Computed values

Formula  Functional  Result
Cm InGa3N4 (010) [wurtzite (11-20)]/Cmc21 Bi2GeO5 (100) interface  r2SCAN+rVV10 with HSE06 band edges  valence band step from Bi2GeO5 to InGa3N4 1.21 eV; conduction band step from Bi2GeO5 to InGa3N4 -0.131 eV
Fm-3m rhodium (110)/R-3 zinc hexafluorostannate (01-12) interface  r2SCAN+rVV10  shortest nearest-neighbour distance across the interface 2.15 angstrom; dipole-induced potential shift at the interface -1.30 eV
Pnma Ca3SiO (110)/R-3m KHoS2 (0001) interface  r2SCAN+rVV10  interfacial work of separation 0.769 J/m^2; shortest nearest-neighbour distance across the interface 2.44 angstrom; dipole-induced potential shift at the interface 3.37 eV
I4/mcm dizirconium silicide (001)/Fm-3m calcium oxide (100) interface  r2SCAN+rVV10  shortest nearest-neighbour distance across the interface 2.25 angstrom; dipole-induced potential shift at the interface 3.56 eV